DFT results

titanium disilicide (TiSi2) [Fddd, #70], interstitial argon diffusion, between jumps Ar replaces a lattice Si and forces it out, transport along [001], where it is fastest, lattice parameters a, b, c in increasing order by r2SCAN+rVV10 + harmonic transition-state theory on rescaled r2SCAN geometries and vibrations (remark: not checked against measurements; the small cell strains the interstitial, raising its energy; the small cell strains the saddle, raising its energy; one saddle of the network is mostly a move of host atoms, with an assumed prefactor; an unconverged hop may be higher; a lower path may have been missed; most of the impurity would be trapped at vacancies, so a measured diffusivity would be lower) -> log₁₀[D(100 °C)/(m² s⁻¹)] -21.1, log₁₀[D(400 °C)/(m² s⁻¹)] -14.9, log₁₀[D(800 °C)/(m² s⁻¹)] -12.1, diffusion activation energy Q (from the slope of the Arrhenius plot at 400 °C) 1.01 eV, log10 of the diffusion pre-exponential factor D0 (m²/s) at 400 °C -7.3